Calculated properties

Crystal	System	Functional	Remark	¹¹B quadrupolar coupling constant CQ [MHz]	Spin-up minus spin-down electron count in the atom's Voronoi cell [electrons]
zinc-blende BN	antisite B on the N sublattice, charge +1, spin 1/2, about Cs symmetry, nucleus: B with 3 N at 1.52 to 1.58 Å and 1 B at 1.61 Å, 1.61 Å from the atom with the most spin, mean of 2 alike	r2SCAN on HSE06 geometries	the ground state is unsure	-1.60	0.041